DFT results

PET-OMat-S (machine-learned potential) run on CoAg2PdIn2 (space group P3m1, No. 156) finished: E_form = -0.03 eV atom⁻¹
N12 run on BaBi2O6 (space group C2/c, No. 15) (remark: doubtful: it includes the strain energy of another functional's geometry) finished: E_form = -1.37 eV atom⁻¹
r2SCAN meta-GGA run on Na2HgMnCl6 (space group R3, No. 146) (remark: doubtful: it includes the strain energy of another functional's geometry) finished: E_form = -1.54 eV atom⁻¹
HSE06+D3(BJ) run on C21H12OSe2 (space group P2/c, No. 13) finished: E_form = 0.06 eV atom⁻¹
r2SCAN+D3(BJ) run on SbNO2Cl6 (space group Cmmm, No. 65) finished: E_form = -0.53 eV atom⁻¹
DFT-LDA run on Mg4IrAuIn2 (space group P-6m2, No. 187) finished: E_form = -0.37 eV atom⁻¹
DFT (PBEsol) run on Hf2WSi2Ge (space group Cmmm, No. 65) (remark: doubtful: it relaxed to a cell whose proportions differ from the given one's by over 8%) finished: E_form = -0.34 eV atom⁻¹
HSE06 hybrid DFT run on Al6N5P (space group R3, No. 146) finished: E_form = -1.24 eV atom⁻¹
rSCAN run on MgLiCuGeSTe3 (space group P1) (remark: doubtful: it includes the strain energy of another functional's geometry) finished: E_form = -0.62 eV atom⁻¹
r2SCAN+rVV10 run on Mg2HfZrRh2Ga2 (space group Fmm2, No. 42) (remark: doubtful: it includes the strain energy of another functional's geometry) finished: E_form = -0.55 eV atom⁻¹
PET-OMat-S (machine-learned potential) run on In7NP6 (space group R3m, No. 160) finished: E_form = -0.12 eV atom⁻¹
DFT-LDA run on Zr3SnN (space group Cmcm, No. 63) (remark: doubtful: it includes the strain energy of another functional's geometry) finished: E_form = -1.26 eV atom⁻¹
r2SCAN meta-GGA run on Ca2Ta2O7 (space group C2/m, No. 12) finished: E_form = -3.29 eV atom⁻¹
PET-OMat-S (machine-learned potential) run on CdZnSSe (space group P63mc) finished: E_form = -0.68 eV atom⁻¹
DFT (PBEsol) run on In6MoO12 (space group R-3, No. 148) finished: E_form = -1.69 eV atom⁻¹
BEEF-vdW run on NaSrGeNbO6 (space group F-43m, No. 216) finished: E_form = -2.42 eV atom⁻¹
r2SCAN-L run on ordered Al0.25In0.75Se (space group Cm, No. 8), 0% unlike-species pairs, P1 ordering (remark: doubtful: it includes the strain energy of another functional's geometry) finished: E_form = -0.67 eV atom⁻¹
RPA@PBEsol run on NiCu3Al (space group I4mm, No. 107) (remark: doubtful: it includes the strain energy of another functional's geometry) finished: E_form = -0.10 eV atom⁻¹
MACE-MPA-0+D3(BJ) (machine-learned potential) run on CsTlHg2Sb2 (space group P-3m1, No. 164) finished: E_form = -0.16 eV atom⁻¹
rev-vdW-DF2 run on Mo2TiTe6 (space group C2/m, No. 12) finished: E_form = -0.34 eV atom⁻¹
optB88-vdW run on TlAuSe (space group P4/nmm, No. 129) (remark: doubtful: it relaxed to a cell whose proportions differ from the given one's by over 8%) finished: E_form = -0.08 eV atom⁻¹
PET-OMat-S (machine-learned potential) run on PtNiAg2Al6 (space group Amm2) finished: E_form = -0.28 eV atom⁻¹
DFT (PBEsol) run on Pd7PbP2 (space group I4/mmm) finished: E_form = -0.46 eV atom⁻¹
DFT (PBEsol) run on Pd2AuGa (space group P42/mmc) finished: E_form = -0.43 eV atom⁻¹